First-principles data

Formula  Symmetry  Case  Theory  Work function [eV]  experiment
Ru  Fm-3m  (311) surface, 6.9 Å film  optB88-vdW  4.81  Ru (hcp, P63/mmc): work function = 4.52 eV (photoelectric)
hexagonal close-packed Al(0001) slab  -  9.4 Å slab  GGA-PBE  4.03  Al (phase not stated): work function = 4.25 eV (vacuum work function)